AlInN2 (P4/mmm, #123) by PBEsol => energy of mixing from AlN and InN in the Fm-3m structure 275.8 meV/atom
Al3InN4 (Pm-3m, #221) by rVV10 (remark: doubtful: it includes the strain energy of another functional's geometry) => energy of mixing from AlN and InN in the Fm-3m structure 263.0 meV/atom
AlIn3N4 (Pm-3m, #221) by rVV10 (remark: doubtful: it includes the strain energy of another functional's geometry) => energy of mixing from AlN and InN in the Fm-3m structure 191.6 meV/atom